Y3Au2Zn(110) slab (space group P4/mmm), 12.6 Å film
functional: r2SCAN+SOC
DOS within ~0.2 eV of EF: 0.701 states/eV per atom

Au3Ag2In2(001) slab (space group P-1), 13.2 Å film
functional: r²SCAN
remark: doubtful
DOS within ~0.2 eV of EF: 0.298 states/eV per atom

LaNiAu2 (space group Cmcm), (010) surface, 14.6 Å film
functional: HSE
DOS within ~0.2 eV of EF: 0.437 states/eV per atom

Ti2In(11-20) slab (space group P6_3/mmc), 9.4 Å film
functional: DFT-LDA
DOS within ~0.2 eV of EF: 1.587 states/eV per atom